First-principles data

a free-standing (100) film of 2 cation layers cut from brookite (Pbca) TiO2, indexed on a 9.2 × 5.4 × 5.1 Å cell, bare by HSE06 on r²SCAN+rVV10 geometries (remark: not checked against measurements; these methods wrongly put other TiO2 phases below rutile) -> relative energy of the corresponding bulk phase (bulk rutile, P42/mnm, taken as zero) -41.7 meV per cation